First-principles data

DFT (r2SCAN) gives InCoTi2 [No. 12] a bulk modulus of 111 GPa.
r²SCAN+rVV10 gives C13H8BrNOS [P21] a number of electrons in occupied 2p states per C atom of 2.8, a band center ε_2p − E_VBM of occupied C states of -4.84 eV, a number of electrons in occupied 1s states per H atom of 0.7, a band center ε_1s − E_VBM of occupied H states of -5.86 eV, a number of electrons in occupied 2p states per O atom of 4.8 and a band center ε_2p − E_VBM of occupied O states of -3.04 eV.
DFT (r2SCAN) gives Zr2MnB2 [P4/mbm] an average QTAIM atomic volume of Zr of 13.2 Å^3, an average QTAIM atomic volume of Mn of 14.6 Å^3 and an average QTAIM atomic volume of B of 13.0 Å^3.
DFT (r2SCAN) predicts that Zr2NbC2 [C2/m] has a reflectivity for light of wavelength 450 nm of 41 %, a reflectivity for light of wavelength 550 nm of 41 %, a reflectivity for light of wavelength 633 nm of 43 % and a reflectivity for light of wavelength 650 nm of 44 %.